{"compound": "coherently strained Zn on Pd(111)", "system": "1 monolayer", "method": "r2SCAN+rVV10", "remark": "the slab's magnetism may be an artefact", "work function [eV]": 4.55, "shortest distance from the first layer to substrate Pd [Å]": 2.58, "Bader charge per atom of the first layer [e]": 0.21, "magnitude of the top layer's Hirshfeld spin moment per atom [μB]": 0.00}